Al_ads on the S surface of free-standing monolayer 2H-WSSe (Janus) was studied in r²SCAN+rVV10 (remark: a shallow level, mostly set by the cell's size; depends on the cell's size; such values missed their lab check), where its transition level above valence band (+1/0) equals 1.42 eV, its transition level below conduction band (+1/0) equals 0.43 eV and its transition level relative to the vacuum level (+1/0) equals -4.25 eV.